Computed values

formula, space group, system, functional, result
Zr4CSb2P, P-3m1, -, GGA-PBEsol, bulk modulus 136 GPa
GeSb2Se4, "R-3m, rhombohedral", -0.75% uniaxial strain parallel to [0001], r2SCAN+rVV10, calculated band gap 0.23 eV